DFT results

Measurements on Bi2O3 (P21/c) find a cohesive energy of 1735.6 kJ/mol (298.15 K, enthalpy of atomisation at 298 K). Measurements on Bi2O3 (α, P21/c) find a density of 9.4 g/cm³ (X-ray density). Within r2SCAN+rVV10, epsilon-Bi2O3 (space group Pccn) is found to have a crystal density of 8.94 g/cm³, a formation energy ΔE<sub>cp</sub> relative to the most competing phases of 14 meV atom⁻¹ and a cohesive energy E<sub>c</sub> of 4.06 eV/atom.
As measured, Nb2O5 (C2/c) has a density of 5.29 g/cm³ (B, X-ray). As measured, Nb2O5 (phase not stated) has a cohesive energy of 6.85 eV per atom (atomization enthalpy at 298 K, from measured heats, thermochemical cycle). B-niobia (space group No. 15) was studied in r2SCAN, where its crystal density equals 5.22 g/cm³, its formation energy ΔE<sub>cp</sub> relative to the most competing phases equals -75 meV atom⁻¹ and its cohesive energy E<sub>c</sub> equals 6.76 eV/atom.
Within r2SCAN, LuOsB4 (space group Pbam) is found to have a crystal density of 11.44 g/cm³, a formation energy ΔE<sub>cp</sub> relative to the most competing phases of 4 meV atom⁻¹, a cohesive energy E<sub>c</sub> of 6.84 eV/atom and a density of states at the Fermi level of 0.14 per eV per atom.
As measured, PtI2 (P21/c) has a density of 7.65 g/cm³. As measured, PtI2 (phase not stated) has a cohesive energy of 2.87 eV per atom (heats of formation). Within r2SCAN+rVV10, PtI<sub>2</sub> (platinum diiodide) (space group No. 229) is found to have a crystal density of 6.86 g/cm³ and a cohesive energy E<sub>c</sub> of 3.06 eV/atom.